## Sc5CoAg4 [P4/mmm], (110) surface, 6.9 Å film
r2SCAN meta-GGA results
E_vac − EF: 3.54 eV

## Ti2Ga [Cmcm], (001) slab, 6.8-Å-thick slab
DFT (PBEsol) results
E_vac − EF: 4.38 eV

## NbInS2, (11-20)-cut slab, thickness ≈ 8 Å
vdW-DF3-opt1 results
E_vac − EF: 4.26 eV

## CoAl6Ge2 [P-62m], (10-10) slab, 17.2-Å-thick slab
HSE06 hybrid DFT results
E_vac − EF: 3.92 eV

## LaIrGe, (001)-cut slab, thickness t ≈ 10 Å (ordered-cell indices), Sc substitution at the outermost La sites
r2SCAN meta-GGA results
E_vac − EF: 4.24 eV

## MgScZrIr [F-43m], (110) surface, 18.8 Å film
DFT (PBEsol) results
remark: doubtful: the cells may differ in a second way, such as a distortion that only some of them made, so their differences needn't come from the stated change
E_vac − EF: 3.10 eV

## Sc2TeSe [P-6m2], (11-20) slab, 3.9-Å-thick slab
HISS results
E_vac − EF: 3.63 eV

## C14 Laves phase ScTc2 [P6_3/mmc], (10-10) slab, 9.0-Å-thick slab
WC results
E_vac − EF: 3.66 eV